Simulation summary

regular network O atom close to the interface of amorphous SiO$_{2}$ on amorphous InGaZnO$_{4}$, 1.2 Å into the amorphous InGaZnO4 from interface 2, total charge +1, reaction: O-H → H on another O, sought towards the channel's middle by HSE06 hybrid DFT (remark: one path at one site in one model; not checked against measurements) → E$_{a}$ (forward) 0.10 eV, reverse energy barrier 0.38 eV, reaction energy, ΔE -0.28 eV